Simulation summary

CH3/Ge(100) adsorption system, bare p(2×2) substrate with buckled dimers, molecularly adsorbed at 0.78 per nm² | r2SCAN+rVV10 | shortest bond from adsorbate C to surface Ge: 1.97 angstrom | largest Δd(C-H) on adsorption: 0.013 angstrom